DFT results

1. In-Ga-O in the amorphous phase (In:Ga at. ratio 3:1), O atom (bonded to 4 In; 3.20 Å from the defect) at an O vacancy holding one H (charge +1; as H on metal; the missing O was bonded to 3 In and 1 Ga; nearest metals In at 2.1 Å, In at 2.4 Å, In at 2.5 Å, Ga at 3.2 Å and Ga at 3.4 Å): HSE06 on r²SCAN geometries (remark: such values missed their lab check; a learned potential made the glass; includes a lasting rearrangement of the glass) quadrupole coupling C_Q of ¹⁷O -2.66 MHz
2. In-Zn-O in the amorphous phase (In:Zn at. ratio 1:3), O atom (bonded to 1 In and 3 Zn at 1.94 to 2.13 Å), no defects, quench #1: r²SCAN with semicore states (remark: such values missed their lab check; a learned potential made the glass) quadrupole coupling C_Q of ¹⁷O -1.35 MHz
3. amorphous InGaZnO4 quenched at 3 K/ps, O atom (bonded to 1 In, 1 Ga and 1 Zn; to 2 In, 1 Ga and 1 Zn without the defect; 2.02 Å from the defect) at an O vacancy (charge +2; the missing O was bonded to 2 In, 1 Ga and 1 Zn; nearest metals In at 2.0 Å, Zn at 2.1 Å, Ga at 2.3 Å, In at 2.8 Å and In at 2.8 Å): DFT (r2SCAN) (remark: such values missed their lab check; a learned potential made the glass; includes a lasting rearrangement of the glass) quadrupole coupling C_Q of ¹⁷O -2.53 MHz, field-gradient asymmetry η 0.82
4. amorphous multicomponent oxide with In, Ga and Zn cations in a mole ratio of 2:3:1, O atom (bonded to 1 In and 2 Ga at 1.85 to 2.14 Å) (the lower in coupling of 2 such), no defects, quench #2: LAK on r²SCAN geometries (remark: such values missed their lab check; a learned potential made the glass) quadrupole coupling C_Q of ¹⁷O 3.28 MHz
5. amorphous multicomponent oxide with In, Ga and Zn cations in a mole ratio of 3:1:1, O atom (bonded to 1 In, 1 Ga and 2 Zn; to 1 In, 1 Ga and 1 Zn without the defect; 2.78 Å from the defect) at an O vacancy (charge +2; the missing O was bonded to 2 In and 2 Zn; nearest metals Zn at 2.2 Å, In at 2.4 Å, In at 2.5 Å, Zn at 2.7 Å and Ga at 3.4 Å): HSE06 on r²SCAN geometries (remark: such values missed their lab check; a learned potential made the glass) quadrupole coupling C_Q of ¹⁷O -2.75 MHz
6. In-Zn-O in the amorphous phase (In:Zn at. ratio 2:1), O atom (bonded to 2 In and 2 Zn; 3.94 Å from the defect) at interstitial H (charge +1; as a hydroxyl; nearest metals Zn at 2.4 Å, Zn at 2.5 Å, In at 2.6 Å, In at 2.7 Å and In at 2.9 Å): LAK on r²SCAN geometries (remark: such values missed their lab check; a learned potential made the glass) quadrupole coupling C_Q of ¹⁷O -0.71 MHz
7. amorphous multicomponent oxide with In, Ga and Zn cations in a mole ratio of 2:1:3, O atom (bonded to 1 In and 3 Zn; 2.58 Å from the defect) at an O vacancy holding one H (charge -1; as H on metal; the missing O was bonded to 1 In, 1 Ga and 2 Zn; nearest metals In at 1.9 Å, Ga at 1.9 Å, Zn at 2.4 Å, Zn at 2.4 Å and Zn at 3.4 Å): HSE06 on r²SCAN geometries (remark: such values missed their lab check; a learned potential made the glass; it may ionize in a larger cell; metals trap two of the electrons, and in HSE06 such forms are almost never as stable as charge +1; the sign means little, as η is near 1) quadrupole coupling C_Q of ¹⁷O 1.76 MHz
8. amorphous multicomponent oxide with In, Ga and Zn cations in a mole ratio of 1:3:6, O atom (bonded to 1 Ga and 2 Zn at 1.85 to 1.94 Å) (the lower in coupling of 2 such), no defects, quench #3: DFT (r2SCAN) (remark: such values missed their lab check; a learned potential made the glass) quadrupole coupling C_Q of ¹⁷O 5.25 MHz, field-gradient asymmetry η 0.17
9. amorphous multicomponent oxide with In, Ga and Zn cations in a mole ratio of 1:3:2, O atom (bonded to 1 Ga and 2 Zn; 3.30 Å from the defect) at interstitial H (charge -1; as H on metal; nearest metals Zn at 1.7 Å, Zn at 1.7 Å, Zn at 2.4 Å, Zn at 3.1 Å and In at 3.1 Å): DFT (r2SCAN) (remark: such values missed their lab check; a learned potential made the glass; usually not the lowest form at this charge) quadrupole coupling C_Q of ¹⁷O 5.30 MHz, field-gradient asymmetry η 0.48
10. In-Ga-O in the amorphous phase (In:Ga at. ratio 1:2), O atom (bonded to 1 In and 2 Ga; 3.37 Å from the defect) at an O vacancy holding two H (charge 0; as two H on metals; the missing O was bonded to 1 In and 2 Ga; nearest metals Ga at 1.9 Å, In at 2.4 Å, In at 3.1 Å, Ga at 3.3 Å and Ga at 3.4 Å): HSE06 on r²SCAN geometries (remark: such values missed their lab check; a learned potential made the glass; includes a lasting rearrangement of the glass) quadrupole coupling C_Q of ¹⁷O -4.39 MHz
11. amorphous multicomponent oxide with In, Ga and Zn cations in a mole ratio of 3:1:2, O atom (bonded to 3 In and 1 Ga; 3.08 Å from the defect) at an O vacancy holding one H (charge -1; as H on metal; the missing O was bonded to 2 In, 1 Ga and 1 Zn; nearest metals Ga at 1.9 Å, Zn at 1.9 Å, In at 2.1 Å, In at 2.3 Å and In at 3.7 Å): LAK on r²SCAN geometries (remark: such values missed their lab check; a learned potential made the glass; metals trap two of the electrons, and in HSE06 such forms are almost never as stable as charge +1; the sign means little, as η is near 1) quadrupole coupling C_Q of ¹⁷O 3.05 MHz
12. amorphous multicomponent oxide with In, Ga and Zn cations in a mole ratio of 2:2:1, O atom (neighbours Ga at 1.81 Å (which has 4 O), Ga at 1.84 Å (4 O), In at 2.20 Å (6 O); 2.38 Å from the defect) at interstitial H (charge -1; as H on metal; nearest metals In at 1.7 Å, Ga at 2.5 Å, Ga at 2.6 Å, Ga at 3.3 Å and Ga at 3.3 Å): DFT (r2SCAN) (remark: such values missed their lab check; a learned potential made the glass; the structure isn't a minimum in HSE06; usually not the lowest form at this charge) quadrupole coupling C_Q of ¹⁷O 5.90 MHz, field-gradient asymmetry η 0.45
13. amorphous In2O3, O atom (bonded to 4 In; 3.58 Å from the defect) at interstitial H (charge +1; as a hydroxyl; nearest metals In at 2.9 Å, In at 2.9 Å, In at 2.9 Å, In at 3.1 Å and In at 3.1 Å): HSE06 on r²SCAN geometries (remark: such values missed their lab check; a learned potential made the glass) quadrupole coupling C_Q of ¹⁷O -2.16 MHz
14. In-Zn-O in the amorphous phase (In:Zn at. ratio 1:1), O atom (bonded to 4 In; 3.69 Å from the defect) at an O vacancy holding two H (charge +2; as one H on metal and a hydroxyl; the missing O was bonded to 3 In and 1 Zn; nearest metals Zn at 1.9 Å, In at 2.2 Å, In at 2.2 Å, In at 2.7 Å and Zn at 3.3 Å): DFT (r2SCAN) (remark: such values missed their lab check; a learned potential made the glass; the structure isn't a minimum in HSE06) quadrupole coupling C_Q of ¹⁷O 6.26 MHz, field-gradient asymmetry η 0.48
15. Ga-Zn-O in the amorphous phase (Ga:Zn at. ratio 2:1), O atom (bonded to 2 Ga and 1 Zn; 3.84 Å from the defect) at an O vacancy (charge 0; the missing O was bonded to 3 Ga; nearest metals Ga at 1.4 Å, Ga at 1.6 Å, Ga at 2.3 Å, Ga at 3.4 Å and Zn at 3.4 Å): LAK on r²SCAN geometries (remark: such values missed their lab check; a learned potential made the glass; the sign means little, as η is near 1) quadrupole coupling C_Q of ¹⁷O -4.28 MHz
16. amorphous multicomponent oxide with In, Ga and Zn cations in a mole ratio of 5:1:6, O atom (bonded to 1 In and 3 Zn; 3.07 Å from the defect) at an O vacancy (charge 0; the missing O was bonded to 1 In, 1 Ga and 2 Zn; nearest metals Ga at 1.5 Å, In at 2.0 Å, Zn at 2.1 Å, Zn at 2.8 Å and Zn at 2.9 Å): DFT (r2SCAN) (remark: such values missed their lab check; a learned potential made the glass) quadrupole coupling C_Q of ¹⁷O 2.30 MHz, field-gradient asymmetry η 0.77